protonolysis intermediate (Ta(OH)3Cl2 + H2O → Ta(OH)4Cl + HCl, gas phase), singlet, whose only reacting bonds are the old H-O and the new Ta-O, off the path | ωB97X-D3(BJ) | distance between the H and Cl atoms that become bonded in the reaction 1.81 Å | MBO of the H–Cl bond that forms in the reaction 0.32
protolytic ligand exchange Sb(N(CH3)2)3 + CH3OH → Sb(N(CH3)2)2(CH3O) + HN(CH3)2 in the gas phase | transition-state theory with Eckart tunneling on r2SCAN-D4//ωB97X-D3(BJ) (remark: the same calculation in ωB97M-V missed its lab check on rates) | log10 of the high-pressure-limit rate constant (cm³ molecule⁻¹ s⁻¹) at 100 °C -14.7 | log10 of the high-pressure-limit rate constant (cm³ molecule⁻¹ s⁻¹) at 200 °C -14.7 | log10 of the high-pressure-limit rate constant (cm³ molecule⁻¹ s⁻¹) at 300 °C -14.6 | log10 of the high-pressure-limit rate constant (cm³ molecule⁻¹ s⁻¹) at 400 °C -14.5
amorphous ZrO2, reaction Zr-O + HBr → Zr-Br + H-O of one molecule with one Zr-O bond, at one 2.05 Å bond picked as typical, with the attacked Zr bonded to 7 O, and the leaving O to 3 Zr at angles of 98° and 140° to the bond, before the molecule comes | r2SCAN+rVV10 (remark: a learned potential made the glass) | Bader atomic charge Q of the attacked zirconium centre 2.67 e | Bader charge of the leaving oxygen -1.34 e
amorphous indium gallium oxide with an atomic In:Ga ratio of 1:2, Ga atom (bonded to 4 O at 1.83 to 1.87 Å) (the higher in coupling of 2 such), quenched structure 7, no defects | LAK on r2SCAN geometries (remark: such values missed their lab check; a learned potential made the glass) | ⁷¹Ga C_Q 11.8 MHz